Calculated properties

Q: What does DFT (r2SCAN) give for LaPd2ZnAl (I-4m2)?
A: The elastic constant C11 is 122 GPa, the elastic constant C12 is 77.4 GPa, the elastic constant C13 is 93.1 GPa, the elastic constant C33 is 127 GPa, the elastic constant C44 is 28.4 GPa and the elastic constant C66 is 4.0 GPa.

Task: estimate the r2SCAN+rVV10 result for 1T-NiTe2 (P-3m1).
Answer: elastic constant C11 142 GPa, elastic constant C12 47.3 GPa, elastic constant C13 29.8 GPa, elastic constant C33 55.7 GPa, elastic constant C44 16.4 GPa and elastic constant C14 -8.6 GPa

Q: What does DFT (r2SCAN) give for ScHfIrAu (P4mm) (remark: elastically unstable)?
A: The elastic constant C11 is 117 GPa, the elastic constant C12 is 150 GPa, the elastic constant C13 is 144 GPa, the elastic constant C33 is 191 GPa, the elastic constant C44 is 69.7 GPa and the elastic constant C66 is 57.4 GPa.

Q: What does DFT (r2SCAN) give for LiDyP4O12 (C2/c)?
A: The elastic constant C11 is 135 GPa, the elastic constant C12 is 12.6 GPa, the elastic constant C13 is 38.8 GPa, the elastic constant C22 is 141 GPa, the elastic constant C23 is 36.0 GPa and the elastic constant C33 is 114 GPa.